Calculated properties

Formula	Symmetry	System	Method	Result
PdAu5In2	Pbam	Zn substituting for In, 25% Zn	HSEsol	density of states within about 0.4 eV of the Fermi level 0.278 states/eV per atom
Ca3Mg2Ag	C2/m	neutral B interstitial, 36-atom cell	PBEsol	density of states within about 0.4 eV of the Fermi level 0.732 states/eV per atom
B2 PdAl	Pm-3m	-	rev-vdW-DF2	density of states within about 0.4 eV of the Fermi level 0.323 states/eV per atom
PdTeI	P42/mmc	cobalt at the palladium position, 1 out of 8	r²SCAN	density of states within about 0.4 eV of the Fermi level 0.258 states/eV per atom
GeSiC3	Cm	-	GFN1-xTB (tight binding)	density of states within about 0.4 eV of the Fermi level 0.075 states/eV per atom
Ti2Ta2CoAl7	Imm2	neutral H interstitial, 24-atom cell	HSE06	density of states within about 0.4 eV of the Fermi level 0.348 states/eV per atom; spin polarisation near the Fermi level -2.16 %; net spin moment of the cell 3.617 μB; largest spin moment on one atom 1.938 μB
ordered Mg0.2Hg0.8O	I4/m	-	optPBE-vdW	density of states within about 0.4 eV of the Fermi level 0.266 states/eV per atom
tantalum tungsten molybdenum nitride (TaW4MoN6)	P-6m2	neutral nitrogen monovacancy (next to 3 Mo and 3 W), 48-atom host supercell	r2SCAN+SOC	density of states within about 0.4 eV of the Fermi level 0.431 states/eV per atom
intermetallic GdY2Zn6Al6	Fmmm	-	PBEsol+SOC	density of states within about 0.4 eV of the Fermi level 0.376 states/eV per atom; largest spin moment on one atom 6.782 μB; largest orbital moment on one atom, in size 0.060 μB
Ba2Pd3Ga4Sn	C222	neutral Ga vacancy (site 1 of 3), 30-atom cell	HISS	density of states within about 0.4 eV of the Fermi level 0.411 states/eV per atom
niobium nickel indium carbide (Nb4NiInC2)	P-6m2	-	r²SCAN	density of states within about 0.4 eV of the Fermi level 0.476 states/eV per atom
intermetallic V7Ni6	R-3m	-	r²SCAN	density of states within about 0.4 eV of the Fermi level 1.169 states/eV per atom